Computed values

According to harmonic transition-state theory on RPBE//rev-vdW-DF2, the reaction Mo(CH2CHCH2)Cp(CO)2* + O* → Mo(CH2CHCH2)(CO)2* + cyclo[CH(O)CHCHCHCH]* on Mo(321) (remark: the barrier may be far too high, as the path may not begin at the reactant's lowest pose; only an estimate, as no saddle converged) has a log10 of the forward rate constant in s⁻¹ at 200 °C, per site at unit coverages of -28.4, a log10 of the forward rate constant in s⁻¹ at 300 °C, per site at unit coverages of -21.0, a log10 of the forward rate constant in s⁻¹ at 400 °C, per site at unit coverages of -15.8 and a log10 of the backward rate constant in site⁻¹ s⁻¹ at 300 °C and unit coverages of -20.6.

According to harmonic transition-state theory on rev-vdW-DF2, the reaction CNH* → CN* + H* on Ru(10-15) (remark: this method missed its lab check on barriers) has a decadic logarithm of the forward rate coefficient in s⁻¹ at 200 °C of 2.9, a decadic logarithm of the forward rate coefficient in s⁻¹ at 300 °C of 4.8, a decadic logarithm of the forward rate coefficient in s⁻¹ at 400 °C of 6.1 and a log10 of the backward rate constant in site⁻¹ s⁻¹ at 300 °C and unit coverages of 1.5.